Within r²SCAN+SOC, hexagonal LaCu3Al2 (P6/mmm) is found to have an average volume per atom of 16.8 A^3/atom.

rhombohedral In3Al2P4Sb (R3m) was studied in PET-MAD-S 1.6 (machine-learned potential), where its average volume per atom equals 25.4 A^3/atom.